DFT results

Q: What does r²SCAN give for C8H6CdClN3O3S (P21)?
A: The Kurtz–Perry effective second-harmonic generation coefficient d_KP is 0.33 pm/V, the largest nonlinear optical coefficient d with fundamental and second harmonic polarised in the same direction is 0.56 pm/V and the Miller δ is 0.046 pm/V.

Q: What does r²SCAN give for LiNbO3-type magnesium metastannate?
A: The Kurtz–Perry effective second-harmonic generation coefficient d_KP is 1.99 pm/V, the largest nonlinear optical coefficient d with fundamental and second harmonic polarised in the same direction is 3.71 pm/V and the Miller δ is 0.096 pm/V.

Task: estimate the r²SCAN result for ZnGa2Te3Se (#1).
Answer: Kurtz–Perry effective second-harmonic generation coefficient d_KP 71.1 pm/V, largest nonlinear optical coefficient d with fundamental and second harmonic polarised in the same direction 114 pm/V and Miller δ 0.162 pm/V

Q: What does r²SCAN give for Sm3CuSnS7 (#173)?
A: The Kurtz–Perry effective second-harmonic generation coefficient d_KP is 3.71 pm/V, the largest nonlinear optical coefficient d with fundamental and second harmonic polarised in the same direction is 5.78 pm/V and the Miller δ is 0.017 pm/V.

Q: What does r²SCAN give for Ag4TiSe4 (#121)?
A: The Kurtz–Perry effective second-harmonic generation coefficient d_KP is 54.1 pm/V, the largest nonlinear optical coefficient d with fundamental and second harmonic polarised in the same direction is 73.9 pm/V and the Miller δ is 0.168 pm/V.

Task: estimate the r²SCAN result for Sr7H12Br2 (#174).
Answer: Kurtz–Perry effective second-harmonic generation coefficient d_KP 0.47 pm/V, largest nonlinear optical coefficient d with fundamental and second harmonic polarised in the same direction 0.69 pm/V and Miller δ 0.022 pm/V

Task: estimate the r²SCAN result for BaSrMgP2 (#36).
Answer: Kurtz–Perry effective second-harmonic generation coefficient d_KP 11.0 pm/V, largest nonlinear optical coefficient d with fundamental and second harmonic polarised in the same direction 27.1 pm/V and Miller δ 0.046 pm/V

Q: What does r²SCAN give for MgCdGe2P4 (#82)?
A: The Kurtz–Perry effective second-harmonic generation coefficient d_KP is 72.2 pm/V, the largest nonlinear optical coefficient d with fundamental and second harmonic polarised in the same direction is 98.7 pm/V and the Miller δ is 0.118 pm/V.

Task: estimate the r²SCAN result for half-Heusler TaRuSb.
Answer: Kurtz–Perry effective second-harmonic generation coefficient d_KP 32.8 pm/V, largest nonlinear optical coefficient d with fundamental and second harmonic polarised in the same direction 44.8 pm/V, refractive index 4.199 and Miller δ 0.007 pm/V

Q: What does r²SCAN give for Ca2ZnMoN4 (#31)?
A: The Kurtz–Perry effective second-harmonic generation coefficient d_KP is 3.84 pm/V, the largest nonlinear optical coefficient d with fundamental and second harmonic polarised in the same direction is 7.14 pm/V and the Miller δ is 0.039 pm/V.

Q: What does r²SCAN give for SrCa3(CO3)4 (#155)?
A: The Kurtz–Perry effective second-harmonic generation coefficient d_KP is 0.96 pm/V, the largest nonlinear optical coefficient d with fundamental and second harmonic polarised in the same direction is 1.40 pm/V and the Miller δ is 0.244 pm/V.

Q: What does r²SCAN give for cubic hafnium tungstate?
A: The Kurtz–Perry effective second-harmonic generation coefficient d_KP is 0.42 pm/V, the largest nonlinear optical coefficient d with fundamental and second harmonic polarised in the same direction is 0.58 pm/V, the refractive index is 1.819 and the Miller δ is 0.034 pm/V.

Q: What does r²SCAN give for Bi3W2SbO12 (#1)?
A: The Kurtz–Perry effective second-harmonic generation coefficient d_KP is 8.67 pm/V, the largest nonlinear optical coefficient d with fundamental and second harmonic polarised in the same direction is 11.7 pm/V and the Miller δ is 0.086 pm/V.

Q: What does r²SCAN give for InAsSe3 (Cmc21)?
A: The Kurtz–Perry effective second-harmonic generation coefficient d_KP is 64.7 pm/V, the largest nonlinear optical coefficient d with fundamental and second harmonic polarised in the same direction is 102 pm/V and the Miller δ is 0.049 pm/V.

Q: What does r²SCAN give for Bi2Te2S (#160)?
A: The Kurtz–Perry effective second-harmonic generation coefficient d_KP is 265 pm/V, the largest nonlinear optical coefficient d with fundamental and second harmonic polarised in the same direction is 387 pm/V and the Miller δ is 0.041 pm/V.

Q: What does r²SCAN give for Zn4V2O9 (P21)?
A: The Kurtz–Perry effective second-harmonic generation coefficient d_KP is 1.07 pm/V, the largest nonlinear optical coefficient d with fundamental and second harmonic polarised in the same direction is 1.54 pm/V and the Miller δ is 0.031 pm/V.